Compound; Case; Functional; Hydrolysis energy (forming CH4) [eV per H₂O]
T2-MgAl2C2; anion: C; r²SCAN+rVV10; -3.64